Computed values

compound, space group, case, method, remark, maximum local spin moment [μB]
KVS₂O₈, "C2/m, monoclinic", -, r2SCAN+D3(BJ), -, 1.665
potassium sodium chromium hydride (K₂NaCrH₆), "Fm-3m, cubic", "(110)-oriented surface, film 5.7 angstroms in thickness", DFT-PBEsol, -, 2.861
Sr2PbO4-type Mn₂GeO₄, -, -, r2SCAN+rVV10, not the ground state, 4.339
SrLaFeSnO6, Pc, -, WC, not the ground state, 4.015
Ba₃MgTaNbO₉, "P3m1, trigonal", "neutral point defect Nbᵢ, supercell of 30 atoms", DFT (r2SCAN), doubtful, 1.269
MnAl₃ intermetallic, "P4₂/mnm, tetragonal", -, MVS, -, 1.270
Ni₇Sn intermetallic, "Fm-3m, cubic", -, HISS, -, 0.892
CaH₁₂O₆Cl₂, "P321, trigonal", "point defect N_{O} (3-fold site), 1 in every 12 substituted", r2SCAN+D3(BJ)-ATM, doubtful: the result may have an error that comes from the set-up or the analysis, 0.317
silver cobalt fluoride (AgCoF₄), "Cmmm, orthorhombic", "(010)-oriented surface, film 10.9 angstroms in thickness", r2SCAN+rVV10, not the ground state, 3.139
potassium cobalt tin oxide (K₂CoSnO₄), "I-4, tetragonal", -, TASK, -, 2.659
EuZn₂Sn₂ intermetallic, "P4/nmm, tetragonal", "(100)-oriented surface, film 4.5 angstroms in thickness", hybrid DFT (HSE06), -, 6.992
ordered Y₃Ta₀.₅Nb₀.₅O₇, "C2/m, monoclinic", "neutral point defect V_{O} (site 4 of 5), supercell of 44 atoms", DFT-PBEsol, -, 0.301
hafnium zirconium chromium nitride (Hf₂ZrCr₂N₅), "R-3m, rhombohedral", -, hybrid DFT (HSE06), -, 2.655
nickel platinum oxide (NiPtO₃), "R-3, rhombohedral", "(11-20)-oriented surface, film 5.1 angstroms in thickness", AM05, not the ground state, 0.850
sodium strontium cobalt oxide (Na₂SrCoO₄), "I-4, tetragonal", -, hybrid DFT (HSE06), -, 2.266
Na4MoN2O2, P-1, "F substituting for O (4-fold site), 1 in 8", hybrid DFT (HSE06), "doubtful: differences from other cells or methods may come from unequal k-meshes, smearings or other settings", 0.342
Cr2InSe4, I41/amd, -, hybrid DFT (HSE06), -, 3.408
indium copper iron selenide (InCuFe₂Se₄), "I-42m, tetragonal", -, DFT (LDA), -, 2.931
zinc molybdenum oxide (ZnMoO₄), "P2/c, monoclinic", "point defect Ge_{O} (2-fold site), Ge doping level: 12.5%", DD-PBE0, "doubtful: differences from other cells or methods may come from unequal k-meshes, smearings or other settings", 1.074
GdZnAsO, P4/nmm, -, BEEF-vdW, -, 6.738
potassium europium palladium oxide (KEuPdO₃), "C2/m, monoclinic", -, DFT (r2SCAN), -, 6.127
CoS₂O₆F₂, "P-3, trigonal", -, rMS-RPBEl, -, 2.731
iron aluminum fluoride (FeAlF₆), "R-3, rhombohedral", -, DFT (r2SCAN), -, 4.214
CuI₂O₆, "P2₁/m, monoclinic", -, r2SCAN+D3(BJ), -, 0.701